NiAl (space group Pm-3m), He trapped at a vacancy of Ni, He next to 8 Al and 6 Ni, including the vacancy's formation, He taken from He gas, removed Ni referred to the pure element by r²SCAN (remark: not checked against measurements) → solution energy without ZPE correction 3.05 eV, ZPE-corrected solution energy 3.14 eV
TaB₂ (space group P6/mmm), Ru incorporated on the Ta sublattice (RuTa) by PBEsol on r2SCAN geometries (remark: not checked against measurements) → defect formation energy of dissolved Ru, chemical potentials fixed by bulk Ru and bulk Ta 2.06 eV
AlNi₃ (space group Pm3̄m), He bound to the Ni vacancy, He adjacent to 4 Al and 8 Ni, E_f(vacancy) included, reference states: He gas for the solute, pure Ni for the removed atom by RPBE on rescaled r2SCAN geometries (remark: not checked against measurements; run without spin, though r2SCAN would give the crystal moments) → solution energy without ZPE correction 3.51 eV, ΔE_sol (with r2SCAN ZPE correction) 3.59 eV
an extra Sb atom in amorphous Ti37Al27C36, relaxed from the largest voids, mean over sites by RPBE on r2SCAN geometries (remark: not checked against measurements; a learned potential made the glass; an estimate, as the glass settled further at some sites) → solution energy relative to bulk Sb 1.14 eV
TaTiN₂ (space group I4₁/amd), Mg at an interstitial site (Mgᵢ), chemically ordered alloy by PBEsol on r2SCAN geometries (remark: not checked against measurements; a lower, disordered structure isn't counted; it pushes an atom of Ti off its site) → solution energy of Mg relative to bulk Mg 8.29 eV
interstitial Sn in PSG, P/Si = 0.125, charge q = +2, E_F − E_VBM = E_g/2, mean of the per-cell minimum-energy sites by r²SCAN (remark: not checked against measurements; the glass is a bond-switching model) → solution energy relative to bulk Sn 2.21 eV, insertion energy relative to an isolated Sn atom -0.92 eV
AlRh (space group Pm3̄m), Li incorporated on the Rh sublattice (LiRh), chemical-potential range limited by precipitation of the pure elements or by vacancies forming spontaneously, without other compounds as competing phases by optB86b-vdW on r2SCAN geometries (remark: not checked against measurements) → heat of solution of bulk lithium at the Rh-rich limit 1.49 eV, heat of solution of bulk lithium at the Al-rich limit -0.24 eV
excess Ir atom in non-crystalline La₂Si₂O₇, charge state q = 0, lowest-energy site per supercell, averaged over supercells by PBEsol on r2SCAN geometries (remark: not checked against measurements; a learned potential made the glass) → solution energy relative to bulk Ir 3.48 eV, insertion energy relative to an isolated Ir atom -4.89 eV